Computed values

In$_2$O$_3$ in the amorphous state, In atom (bonded to 5 O; to 6 O without the defect; 2.74 Å from the defect) at interstitial H (charge +1; as a hydroxyl; nearest metals In at 2.5 Å, In at 2.6 Å, In at 2.7 Å, In at 2.7 Å and In at 2.7 Å) by r²SCAN (remark: not checked against measurements; a learned potential made the glass; without the cell's charged background, about 0.2 eV higher per unit of positive charge; with the core hole its sign may differ) => ΔE$_B$(In 1s, initial state) with respect to the pristine-film In average 0.23 eV, initial-state In 1s core-level shift (CLS) from the same atom's binding energy in the pristine structure 0.11 eV
amorphous indium-zinc oxide (1:1 In:Zn), In atom (bonded to 5 O; 2.16 Å from the defect) at an O vacancy (charge 0; the missing O was bonded to 4 In; nearest metals In at 1.7 Å, In at 2.2 Å, In at 2.3 Å, In at 2.6 Å and Zn at 3.1 Å) by r²SCAN (remark: not checked against measurements; a learned potential made the glass; includes a lasting rearrangement of the glass; with the core hole its sign may differ) => ΔE$_B$(In 1s, initial state) with respect to the pristine-film In average 0.20 eV, initial-state In 1s core-level shift (CLS) from the same atom's binding energy in the pristine structure -0.06 eV
amorphous 2:1:1 indium-gallium-zinc oxide, In atom (bonded to 6 O; 2.87 Å from the defect) at interstitial H (charge +1; as a hydroxyl; nearest metals In at 2.6 Å, Ga at 2.6 Å, In at 2.6 Å, Ga at 2.6 Å and In at 2.9 Å) by r²SCAN (remark: not checked against measurements; a learned potential made the glass; includes a lasting rearrangement of the glass; without the cell's charged background, about 0.2 eV higher per unit of positive charge; with the core hole its sign may differ) => ΔE$_B$(In 1s, initial state) with respect to the pristine-film In average -0.28 eV, initial-state In 1s core-level shift (CLS) from the same atom's binding energy in the pristine structure 0.13 eV
amorphous 3:1:1 indium-gallium-zinc oxide, In atom (bonded to 5 O; 3.97 Å from the defect) at interstitial H (charge -1; as a hydroxyl; nearest metals Zn at 2.3 Å, Zn at 2.4 Å, Ga at 2.5 Å, Ga at 2.6 Å and In at 2.6 Å) by r²SCAN (remark: not checked against measurements; a learned potential made the glass; it may ionize in a larger cell; metals trap two of the electrons, and in HSE06 such forms are almost never as stable as charge +1; without the cell's charged background, about 0.2 eV higher per unit of positive charge; with the core hole its sign may differ) => ΔE$_B$(In 1s, initial state) with respect to the pristine-film In average 0.20 eV, initial-state In 1s core-level shift (CLS) from the same atom's binding energy in the pristine structure 0.12 eV
amorphous 2:1:2 indium-gallium-zinc oxide, In atom (bonded to 5 O; 3.73 Å from the defect) at interstitial H (charge -1; as H on metal; nearest metals Zn at 1.8 Å, In at 1.9 Å, Zn at 2.4 Å, In at 3.3 Å and Zn at 3.4 Å) by r²SCAN (remark: not checked against measurements; a learned potential made the glass; usually not the lowest form at this charge; without the cell's charged background, about 0.2 eV higher per unit of positive charge; with the core hole its sign may differ) => ΔE$_B$(In 1s, initial state) with respect to the pristine-film In average -0.22 eV, initial-state In 1s core-level shift (CLS) from the same atom's binding energy in the pristine structure -0.04 eV
low-density a-InGaZnO$_4$ (ρ = 5.24 g/cm³), In atom (with a share of the trapped electrons; neighbours O at 2.12, 2.15 and 2.23 Å; nearest metal Ga at 2.72 Å; 3.9 Å from the defect) at an O vacancy holding one H (charge -1; as H on metal; the missing O was bonded to 2 In and 1 Ga; nearest metals Ga at 1.8 Å, In at 2.2 Å, In at 2.5 Å, Ga at 3.2 Å and In at 3.5 Å) by r²SCAN (remark: not checked against measurements; a learned potential made the glass; metals trap two of the electrons, and in HSE06 such forms are almost never as stable as charge +1; includes a lasting rearrangement of the glass; without the cell's charged background, about 0.2 eV higher per unit of positive charge; with the core hole its sign may differ) => ΔE$_B$(In 1s, initial state) with respect to the pristine-film In average 0.24 eV, initial-state In 1s core-level shift (CLS) from the same atom's binding energy in the pristine structure -0.10 eV
amorphous 2:2:1 indium-gallium-zinc oxide, In atom (bonded to 5 O; 3.03 Å from the defect) at interstitial H (charge -1; as a hydroxyl; nearest metals Zn at 2.4 Å, Ga at 2.5 Å, In at 2.5 Å, In at 3.0 Å and Ga at 3.2 Å) by r²SCAN (remark: not checked against measurements; a learned potential made the glass; it may ionize in a larger cell; metals trap two of the electrons, and in HSE06 such forms are almost never as stable as charge +1; without the cell's charged background, about 0.2 eV higher per unit of positive charge; with the core hole its sign may differ) => ΔE$_B$(In 1s, initial state) with respect to the pristine-film In average 0.05 eV, initial-state In 1s core-level shift (CLS) from the same atom's binding energy in the pristine structure -0.17 eV
amorphous In-Ga-Zn oxide (In:Ga:Zn = 4:2:3), In atom (bonded to 5 O and 1 H; to 5 O without the defect; 2.05 Å from the defect) at an O vacancy holding one H (charge -1; as H on metal; the missing O was bonded to 3 In and 1 Zn; nearest metals In at 1.9 Å, In at 2.2 Å, In at 2.2 Å, In at 2.4 Å and Zn at 2.9 Å) by r²SCAN (remark: not checked against measurements; a learned potential made the glass; it may ionize in a larger cell; metals trap two of the electrons, and in HSE06 such forms are almost never as stable as charge +1; without the cell's charged background, about 0.2 eV higher per unit of positive charge; with the core hole its sign may differ) => ΔE$_B$(In 1s, initial state) with respect to the pristine-film In average -0.77 eV, initial-state In 1s core-level shift (CLS) from the same atom's binding energy in the pristine structure -0.62 eV
amorphous 5:1:3 indium-gallium-zinc oxide, In atom (bonded to 6 O; 3.02 Å from the defect) at interstitial H (charge +1; as a hydroxyl; nearest metals In at 2.5 Å, In at 2.6 Å, In at 2.7 Å, In at 2.7 Å and In at 3.0 Å) by r²SCAN (remark: not checked against measurements; a learned potential made the glass; without the cell's charged background, about 0.2 eV higher per unit of positive charge; with the core hole its sign may differ) => ΔE$_B$(In 1s, initial state) with respect to the pristine-film In average 0.03 eV, initial-state In 1s core-level shift (CLS) from the same atom's binding energy in the pristine structure 0.31 eV
amorphous 10:1:1 indium-gallium-zinc oxide, In atom (bonded to 5 O; 3.42 Å from the defect) at an O vacancy holding one H (charge +1; as H on metal; the missing O was bonded to 4 In; nearest metals In at 2.2 Å, In at 2.2 Å, In at 2.5 Å, In at 3.1 Å and Zn at 3.4 Å) by r²SCAN (remark: not checked against measurements; a learned potential made the glass; without the cell's charged background, about 0.2 eV higher per unit of positive charge; with the core hole its sign may differ) => ΔE$_B$(In 1s, initial state) with respect to the pristine-film In average -0.12 eV, initial-state In 1s core-level shift (CLS) from the same atom's binding energy in the pristine structure 0.07 eV
amorphous indium-gallium oxide (3:1 In:Ga), In atom (bonded to 4 O; to 5 O without the defect; 2.32 Å from the defect) at an O vacancy (charge +2; the missing O was bonded to 3 In; nearest metals In at 2.2 Å, In at 2.3 Å, In at 2.3 Å, In at 3.6 Å and In at 3.6 Å) by r²SCAN (remark: not checked against measurements; a learned potential made the glass; without the cell's charged background, about 0.2 eV higher per unit of positive charge; with the core hole its sign may differ) => ΔE$_B$(In 1s, initial state) with respect to the pristine-film In average 0.13 eV, initial-state In 1s core-level shift (CLS) from the same atom's binding energy in the pristine structure 0.45 eV
amorphous 1:3:2 indium-gallium-zinc oxide, In atom (bonded to 6 O; 3.00 Å from the defect) at interstitial H (charge +1; as a hydroxyl; nearest metals Ga at 2.4 Å, Zn at 2.5 Å, Ga at 2.9 Å, In at 3.0 Å and In at 3.0 Å) by r²SCAN (remark: not checked against measurements; a learned potential made the glass; without the cell's charged background, about 0.2 eV higher per unit of positive charge; with the core hole its sign may differ) => ΔE$_B$(In 1s, initial state) with respect to the pristine-film In average 0.69 eV, initial-state In 1s core-level shift (CLS) from the same atom's binding energy in the pristine structure 0.14 eV
amorphous In-Ga oxide (In:Ga = 2:1), In atom (with a share of the trapped electrons; neighbours O at 2.11, 2.17, 2.33, 2.37 and 2.44 Å; nearest metal Ga at 2.60 Å; 2.51 Å from the defect) at interstitial H (charge -1; as a hydroxyl; nearest metals In at 2.4 Å, In at 2.5 Å, In at 2.6 Å, Ga at 2.8 Å and In at 3.1 Å) by r²SCAN (remark: not checked against measurements; a learned potential made the glass; the structure isn't a minimum in HSE06; it may ionize in a larger cell; metals trap two of the electrons, and in HSE06 such forms are almost never as stable as charge +1; without the cell's charged background, about 0.2 eV higher per unit of positive charge; with the core hole its sign may differ) => ΔE$_B$(In 1s, initial state) with respect to the pristine-film In average -0.18 eV, initial-state In 1s core-level shift (CLS) from the same atom's binding energy in the pristine structure -0.03 eV
amorphous 2:3:1 indium-gallium-zinc oxide, In atom (bonded to 5 O; 3.35 Å from the defect) at an O vacancy (charge 0; the missing O was bonded to 1 In, 1 Ga and 1 Zn; nearest metals Ga at 1.4 Å, Zn at 2.0 Å, In at 2.0 Å, In at 3.3 Å and Zn at 3.4 Å) by r²SCAN (remark: not checked against measurements; a learned potential made the glass; with the core hole its sign may differ) => ΔE$_B$(In 1s, initial state) with respect to the pristine-film In average -0.06 eV, initial-state In 1s core-level shift (CLS) from the same atom's binding energy in the pristine structure 0.02 eV
amorphous 3:2:1 indium-gallium-zinc oxide, In atom (with a share of the trapped electrons; neighbours O at 2.10, 2.25, 2.33 and 2.40 Å; nearest metal In at 2.82 Å; 2.94 Å from the defect) at interstitial H (charge -1; as a hydroxyl; nearest metals In at 2.6 Å, In at 2.7 Å, In at 2.9 Å, In at 2.9 Å and Ga at 3.2 Å) by r²SCAN (remark: not checked against measurements; a learned potential made the glass; it may ionize in a larger cell; metals trap two of the electrons, and in HSE06 such forms are almost never as stable as charge +1; without the cell's charged background, about 0.2 eV higher per unit of positive charge; with the core hole its sign may differ) => ΔE$_B$(In 1s, initial state) with respect to the pristine-film In average 0.43 eV, initial-state In 1s core-level shift (CLS) from the same atom's binding energy in the pristine structure 0.26 eV
amorphous 4:1:1 indium-gallium-zinc oxide, In atom (neighbours O at 2.13, 2.13, 2.18, 2.21 and 2.23 Å; H at 1.86 Å; nearest metal Ga at 3.13 Å; 1.86 Å from the defect) at an O vacancy holding one H (charge -1; as H on metal; the missing O was bonded to 3 In and 1 Ga; nearest metals In at 1.6 Å, In at 1.7 Å, In at 2.5 Å, In at 3.3 Å and In at 3.4 Å) by r²SCAN (remark: not checked against measurements; a learned potential made the glass; it may ionize in a larger cell; metals trap two of the electrons, and in HSE06 such forms are almost never as stable as charge +1; without the cell's charged background, about 0.2 eV higher per unit of positive charge; with the core hole its sign may differ) => ΔE$_B$(In 1s, initial state) with respect to the pristine-film In average -0.05 eV, initial-state In 1s core-level shift (CLS) from the same atom's binding energy in the pristine structure 0.07 eV